Computed values

Ir2InSn (P4/mmm) by HSE06 (remark: doubtful) => mean magnitude of the group velocity on the Fermi surface 10.81 10⁵ m/s